Computed values

## trigonal HfSnS4 (space group No. 156), neutral hafnium-on-tin antisite (site 1 of 2), vs. pure elements, 48 atoms/cell
rVV10 results
ΔE_f: -3.04 eV

## NbRuGe (space group P-6m2)
r²SCAN results
a-axis length: 4.269 Å
c-axis lattice parameter: 2.918 Å

## rhombohedral Ca4Pd2Au (space group No. 166), neutral palladium vacancy, vs. pure elements, 28 atoms/cell
GGA-PBEsol results
ΔE_f: 1.46 eV

## Ti3Rh4Au (space group R-3m)
r²SCAN results
a-axis length: 4.369 Å
c-axis lattice parameter: 21.55 Å

## Sc3SiTe2 (space group C2/m), Se substituting for Te (site 2 of 3), 1 in 12
MACE-MPA-0 (machine-learned potential) results
substitution energy E_sub: -0.66 eV

## cubic UO2 (space group No. 225), neutral interstitial oxygen, supercell of 24 atoms, under oxygen-rich conditions
GGA-PBEsol results
ΔE_f: -2.03 eV

## monoclinic SrZrO3 (space group No. 12), neutral interstitial zirconium, 40-atom supercell
GGA-PBEsol results
remark: doubtful: the moment doesn't fit the electron count, so bands are partly filled on this k-mesh
total spin magnetic moment of the cell: 0.906 μB
maximum spin magnetic moment on a single atom: 0.218 μB

## cubic TaMn2Si (space group No. 225)
PBEsol+DMFT results
maximum PM-phase persistent d-shell moment: 0.392 μB
largest instantaneous d-shell moment m_inst: 1.846 μB
quasiparticle mass enhancement: 1.455

## tetragonal La9Ga4 (space group No. 87), (001) face, slab thickness = 7.6 Å
GGA-PBEsol results
surface energy per unit area: 0.90 J/m^2

## trigonal HfZr3S4Se4 (space group No. 156), neutral selenium vacancy (next to 1 Hf and 2 Zr), vs. pure elements, 36 atoms/cell
HSE06+D3(BJ) results
remark: doubtful: it includes the strain energy of another functional's geometry
ΔE_f: 3.85 eV

## tetragonal Mg2Pt9Sn (space group No. 123)
optPBE-vdW results
mean density of states in a window of roughly ±0.4 eV centred on E_F: 0.727 states/eV per atom

## tetragonal V4PdS8 (space group No. 119), neutral sulfur vacancy (3-fold site), 26-atom supercell
GGA-PBEsol results
remark: doubtful: the cell, or its vacuum, may be too small for this result
mean density of states in a window of roughly ±0.4 eV centred on E_F: 0.688 states/eV per atom